First-principles data

wurtzite GaN (space group P63mc), Li on Ga's site next to S on N's site, charge 0, spin 1/2, about Cs symmetry, nucleus: Li with 3 N at 1.91 to 2.23 Å and 1 S at 2.25 Å, part of the defect, 2.23 Å from the atom with the most spin by DD-PBE0 on HSE06 geometries -> isotropic hyperfine constant a(⁷Li) 0.01 MHz, anisotropic ⁷Li hyperfine constant b (A∥ = a + 2b) 3.18 MHz, nuclear quadrupole coupling constant of lithium-7 0.41 MHz, spin density integrated over the atom's Voronoi cell 0.027 electrons
wurtzite ZnO (space group P6<sub>3</sub>mc), complex of Li at the Zn position and Ag at the Zn position (LiZn–AgZn), charge -1, spin 1/2, about Cs symmetry, nucleus: Li with 4 O at 1.92 to 2.09 Å, part of the defect, 2.87 Å from the atom with the most spin by DD-PBE0 on HSE06 geometries -> isotropic hyperfine constant a(⁷Li) -1.21 MHz, anisotropic ⁷Li hyperfine constant b (A∥ = a + 2b) 1.04 MHz, nuclear quadrupole coupling constant of lithium-7 -0.10 MHz, spin density integrated over the atom's Voronoi cell 0.002 electrons
c-Si, complex of the Li interstitial and Pt on a lattice site (Li<sub>i</sub>–Pt<sub>Si</sub>), charge 0, spin 1/2, about C1 symmetry, nucleus: Li with 9 Si at 2.44 to 2.76 Å and 1 Pt at 2.50 Å, part of the defect, 2.5 Å from the atom with the most spin by hybrid DFT (HSE06) (remark: the ground state is unsure) -> isotropic hyperfine constant a(⁷Li) -0.44 MHz, anisotropic ⁷Li hyperfine constant b (A∥ = a + 2b) -0.59 MHz, nuclear quadrupole coupling constant of lithium-7 0.18 MHz, spin density integrated over the atom's Voronoi cell 0.015 electrons, l = 1 component of the spin population in the atom's PAW sphere 0.001 electrons
alpha-quartz SiO<sub>2</sub> (space group P3<sub>2</sub>21), complex of the Li interstitial and Ga at the Si position (Li<sub>i</sub>–Ga<sub>Si</sub>), charge +1, spin 1/2, about C1 symmetry, nucleus: Li with 4 O at 1.93 to 2.00 Å, 1 Si at 2.59 Å and 1 Ga at 2.63 Å, part of the defect, 3.97 Å from the atom with the most spin by DD-PBE0 on HSE06 geometries (remark: HSE06, which gave the structure, may spread the hole too far) -> isotropic hyperfine constant a(⁷Li) -0.15 MHz, anisotropic ⁷Li hyperfine constant b (A∥ = a + 2b) 0.43 MHz, nuclear quadrupole coupling constant of lithium-7 -0.10 MHz, spin density integrated over the atom's Voronoi cell 0.000 electrons
w-AlN, complex of Li at the Al position and B at the Al position (LiAl–BAl), charge -1, spin 1/2, about C1 symmetry, nucleus: Li with 3 N at 1.94 to 1.97 Å, part of the defect, 2.47 Å from the atom with the most spin by PBEsol on HSE06 geometries -> isotropic hyperfine constant a(⁷Li) -3.44 MHz, anisotropic ⁷Li hyperfine constant b (A∥ = a + 2b) 1.93 MHz, nuclear quadrupole coupling constant of lithium-7 -0.34 MHz, spin density integrated over the atom's Voronoi cell 0.021 electrons